[DFT-HSE06] MgBe7C4 (P-43m): average electron effective mass = 0.28 mₑ
[r2SCAN+rVV10] Pb4S2SeTe (R-3m) (remark: doubtful): average electron effective mass = 0.15 mₑ
[rVV10] WSTe (Pm): average electron effective mass = 0.57 mₑ
[r2SCAN+D3(BJ)-ATM] Cd2Hg2ZnTe5 (I-4m2): average electron effective mass = 0.04 mₑ
[HISS] K6H4ClF (C2/m): average electron effective mass = 0.54 mₑ
[vdW-DF3-opt1] aluminum orthoarsenate (AlAsO4) (Cmmm): average electron effective mass = 0.27 mₑ
[HSEsol] Be3HgZn2Te6 (Cm) (remark: doubtful): average electron effective mass = 0.39 mₑ
[DFT-r2SCAN] Cu4Al2InBS8 (C2): average electron effective mass = 0.25 mₑ
[r2SCAN+D4+SOC] InGa3Se3S (Pm), two-dimensional crystal, 1 layer: average electron effective mass = 0.21 mₑ
[TM] Cs3H2F (I4/mmm): average electron effective mass = 0.57 mₑ
[HISS] Al5InAs6 (P31m): average electron effective mass = 0.29 mₑ
[rev-vdW-DF2] Li2CdSiTe4 (I-42m) (remark: doubtful): average electron effective mass = 0.15 mₑ
[r2SCAN+D3(BJ)] Hf3Zr2S2Se8 (Cm) (remark: doubtful): average electron effective mass = 0.52 mₑ
[DFT-PBEsol] Zn2BiSbN4 (Pmn21): average electron effective mass = 0.73 mₑ
[DFT-r2SCAN] Ba4Sr4Si3Ge (P-43m): average electron effective mass = 1.12 mₑ
[DFT (LDA)] Be3HgS4 (P-43m): average electron effective mass = 0.20 mₑ
[rev-vdW-DF2] GaInSe3 (Cmc21): average electron effective mass = 0.10 mₑ
[DFT-r2SCAN] Ca2La2AlGaS8 (Pm): average electron effective mass = 0.58 mₑ
[M06-SX] BeCuAgCl4 (I-4): average electron effective mass = 0.38 mₑ
[SCAN] SrSnTeO6 (P312): average electron effective mass = 0.42 mₑ
[EV93] AgAuAl2STe3 (P1): average electron effective mass = 0.15 mₑ
[PBEsol+D3(BJ)] Ag2TeCl6 (R-3), two-dimensional crystal, 1 layer: average electron effective mass = 0.97 mₑ
[DFT-r2SCAN] In2PSb (C2) (remark: doubtful: the gap is so narrow that the bands may be inverted): average electron effective mass = 0.03 mₑ
[DFT-r2SCAN] SrPbPt2F12 (R-3m) (remark: doubtful): average electron effective mass = 1.41 mₑ
[DFT-r2SCAN] Sr2SbBr (I41/amd) (remark: doubtful): average electron effective mass = 0.40 mₑ
[TASK] CaSn2Te3 (P-3m1): average electron effective mass = 0.20 mₑ
[TASK] H2P2ZrO6 (P-3), two-dimensional crystal, 1 layer: average electron effective mass = 1.45 mₑ
[vdW-DF] CdInPSe (R3m): average electron effective mass = 0.05 mₑ
[DFT (LDA)] CaSn2Br6 (C2/m), two-dimensional crystal, 3 layers: average electron effective mass = 0.42 mₑ
[DFT-PBEsol] Zn2AgF5 (Cmcm): average electron effective mass = 0.44 mₑ
[r2SCAN+D4] Cu2SiSe3 (Cmc21): average electron effective mass = 0.14 mₑ
[PBEsol+D3(BJ)] CuAl2AsSe2 (I-4m2): average electron effective mass = 0.17 mₑ